DFT results

Mg_Si–C_i in 4H-silicon carbide (lowest-energy configuration for each charge state) was studied in HSE06 (remark: not checked against measurements), where its change in defect formation energy at -1.5% volumetric strain under hydrostatic deformation, charge state -2, Fermi level at the VBM equals 399 meV, its change in defect formation energy at +1.5% volumetric strain under hydrostatic deformation, charge state -2, Fermi level at the VBM equals -393 meV, its E_form(ε_biax = -2%) − E_form(ε_biax = 0), (001) plane, q = -2, E_F = E_V equals 799 meV, its E_form(ε_biax = +2%) − E_form(ε_biax = 0), (001) plane, q = -2, E_F = E_V equals -1219 meV, its E_form(ε = -1%) − E_form(ε = 0), uniaxial σ ∥ [100], q = -2, E_F = E_V, lowest-energy orientation equals -1 meV and its E_form(ε = +1%) − E_form(ε = 0), uniaxial σ ∥ [100], q = -2, E_F = E_V, lowest-energy orientation equals -384 meV.